With r2SCAN, we obtain for Fe6Ga2C in P4/mmm, no. 123 an a* minus b* in the CIE L*a*b* colour space of -1.6.